DFT results

When a platinum-for-strontium substitution in ferroelectric SrBi2Ta2O9 is calculated with r²SCAN, the shortest Pt–O bond length, q = +4 is 2.01 Å, the displacement of Pt from the lattice site in charge state +4 is 0.98 Å, the shortest Pt–O bond length, q = +2 is 1.99 Å, the displacement of Pt from the lattice site in charge state +2 is 0.82 Å, the shortest Pt–O bond length, q = 0 is 2.01 Å and the displacement of Pt from the lattice site in charge state 0 is 1.82 Å.
When a Zn atom (bonded to 4 O; 3.68 Å from the defect) at interstitial H (charge -1; as a hydroxyl; nearest metals Ga at 2.6 Å, Ga at 2.7 Å, In at 2.9 Å, Ga at 3.0 Å and Ga at 3.4 Å) in amorphous InGaZnO4 is calculated with r²SCAN (remark: such values missed their lab check; a learned potential made the glass; metals trap two of the electrons, and in HSE06 such forms are almost never as stable as charge +1; includes a lasting rearrangement of the glass), the ⁶⁷Zn C_Q is -10.9 MHz and the ηQ is 0.81.
We ran RPBE on a lone Co adatom on two epitaxial Cu monolayers strained to the in-plane lattice of the underlying Ir(111) (remark: the same calculation in r2SCAN+rVV10 missed its lab check on metal adatoms; the added element's arrangement is assumed) and found that its energy change on adsorbing an isolated atom on the surface (negative if bound) is -2.398 eV.
We ran B3LYP-D4/C-PCM with no outer waters on [RuI2(H2O)4]+ (solvent: water) (octahedral, doublet) and found that its Ru-I distance is 2.753 Å and its bond length R(Ru–OH₂) is 2.042 Å.
We ran PBEsol ΔSCF on r2SCAN+rVV10 geometries on a surface Ti atom (bonded to H and 5 N, and to B of the adsorbate; 0.1 Å below the adsorbate-free surface's top heavy atom; one of 2 alike) beside intact adsorbed BH3 on bare TiN(100) (coverage 0.86 per nm²) (remark: its lab check passed, but had no case like this) and found that its XPS chemical shift of Ti 2p3/2 from the substrate component is 0.06 eV.
We ran r²SCAN on a defect pair of a gallium-for-aluminum substitution and an oxygen vacancy in α-Al2O3 (R-3c, rhombohedral) (net spin 0 μB at charge +2 and 1 μB at charge +1, in a metastable form at charge +2) (remark: one charge is never the lowest (negative U); such energies were too low in their lab check) and found that its vertical transition energy for radiative electron capture, initial charge state +2 is 3.29 eV, its vertical optical transition energy for electron ionization at q = +1 is 6.35 eV, its vertical luminescence energy for valence-band hole capture, initial defect charge +1 is 0.80 eV and its optical ionization energy (vertical) for hole detrapping from charge +2 is 3.86 eV.
We ran HSE06 on Al migration by the interstitial mechanism in HfSiO4 (I41/amd) (path: the lowest for long-range travel, charge +1) (remark: a rival form or path lies close; not checked against measurements) and found that its migration volume ΔVm = ∂Em/∂P is -1.7 Å³, its strain derivative of the migration barrier for biaxial strain in the (001) plane (tensile positive) is -2 meV/%, its (∂Em/∂ε)_min over orientations, uniaxial stress along [100], tension positive is -6 meV/% and its maximum strain derivative of the migration barrier over orientations, uniaxial stress along [100] (tensile strain positive) is 4 meV/%.
We ran DD-PBE0 on HSE06 geometries on Ga on In's site next to Mg on In's site in bixbyite In2O3 (Ia-3) (charge 0, spin 1/2, on the In site with 6 O at a mean 2.18 Å and the In site with 6 O at a mean 2.19 Å, about C1 symmetry, nucleus: In with 6 O at 2.13 to 2.29 Å, 4.7 Å from the atom with the most spin) (remark: a lower, rearranged state exists; the isotropic part lacks core polarization) and found that its A_iso(¹¹⁵In) is -63.1 MHz and its anisotropic ¹¹⁵In hyperfine interaction constant b (A∥ = a + 2b) is 2.72 MHz.
When vacant N site near the junction of Si2N2O with the (001) surface of Si (0.2 Å into the Si from interface 1, at a site bonded to 3 Si, Fermi level at the VBM of Si, against N2 molecules) is calculated with r²SCAN (remark: one site in one model; not checked against measurements), the formation energy (q = 0) is 3.93 eV and the formation energy (q = -1) is 4.46 eV.
We ran r²SCAN on an N dangling bond (backed by two Si) with S in place of the N near the interface of Si3N4 on the polar faces of GaN (2.7 Å into the amorphous Si3N4 from interface 1, the Ga face, (0001), of GaN against Si3N4) (remark: one site in one model; not checked against measurements) and found that its passivation reaction energy (negative if exothermic) exchanging atoms with orthorhombic S8 and N2 molecules (Fermi level at mid-gap of GaN) is 0.60 eV.
We ran ωB97M-V//ωB97X-D3(BJ) on the gas-phase oxygen transfer NbHCp2 + N2O → NbH(O)Cp2 + N2 (remark: this method missed its lab check on transition metals' reaction enthalpies) and found that its enthalpy change from reactants to products at 298 K is -416.6 kJ mol⁻¹, its Gibbs free energy of reaction at 100 °C and 1 bar is -415.1 kJ mol⁻¹, its Gibbs free energy of reaction at 200 °C and 1 bar is -414.7 kJ mol⁻¹, its Gibbs free energy of reaction at 300 °C and 1 bar is -414.4 kJ mol⁻¹ and its Gibbs free energy of reaction at 400 °C and 1 bar is -414.0 kJ mol⁻¹.
When the reaction (Cp)* → cyclo[CCHCHCHCH]* + H* on Si-terminated HfSi(210) (axes b < c < a) is calculated with rev-vdW-DF2, the TS C···H distance (bond cleavage) is 1.59 Å, the ν‡ (magnitude of the imaginary frequency, fixed slab) is 1157 cm⁻¹, the net adsorbate charge at the transition state from Bader analysis is -1.09 e and the ZPE correction to Ea,fwd is -0.19 eV.
When C2H6(ads) → C2H5(ads) + H(ads) on tetragonal MoSi2(110) (Mo/Si termination) is calculated with RPBE//rev-vdW-DF2, the TS energy vs. gas-phase reactant is 1.27 eV.
We ran all-electron r2SCAN ΔSCF on r2SCAN+rVV10 geometries on an O atom (bonded to N) of gaseous nitrosyl fluoride (FNO) (isolated molecule) and found that its O 1s binding energy shift relative to O bonded to 2 H in gas-phase H2O is 3.83 eV.
We ran GGA-PBEsol on a single Al adatom on Cu(111) under 3% of biaxial tension (remark: the same calculation in r2SCAN+rVV10 missed its lab check on metal adatoms) and found that its energy change on adsorbing an isolated atom on the surface (negative if bound) is -3.393 eV.
We ran r2SCAN molecular dynamics on one impact of a neutral 50 eV Ar atom on F-bearing amorphous SiO2, rearranged (incident along the normal, on a line that passes 0.56 Å from F 1.4 Å below the top and 0.92 Å from Si 2.3 Å below the top, slab at 0 K, depths below the host's highest atom, negative above it) (remark: one trajectory, not a mean; a learned potential made the glass) and found that its total kinetic energy of the slab atoms after 0.8 fs is 0.00 eV, its total kinetic energy of the slab atoms after 5 fs is 0.00 eV, its total kinetic energy of the slab atoms after 9.2 fs is 0.04 eV, its total kinetic energy of the slab atoms after 13.7 fs is 2.33 eV, its total kinetic energy of the slab atoms after 15.7 fs is 7.67 eV and its total kinetic energy of the slab atoms after 19.9 fs is 24.63 eV.